r²SCAN with spin–orbit coupling predicts that electrons in the conduction band of YAgSe2 in P-42_1m, No. 113 has a peak thermoelectric power factor per relaxation time at room temperature for a thermopower magnitude of 100 μV/K or more of 2.5 ×10¹⁰ W/(m K² s) and a peak thermoelectric power factor per relaxation time at 600 K for a thermopower magnitude of 100 μV/K or more of 29 ×10¹⁰ W/(m K² s).
HSE06 with spin–orbit coupling predicts that mobile holes (h⁺) in VSbO5 in C2/c, No. 15 has a maximum power factor divided by relaxation time at room temperature of 13 ×10¹⁰ W/(m K² s), a maximum power factor divided by relaxation time at 600 K of 16 ×10¹⁰ W/(m K² s) and a maximum power factor divided by relaxation time at 900 K of 17 ×10¹⁰ W/(m K² s).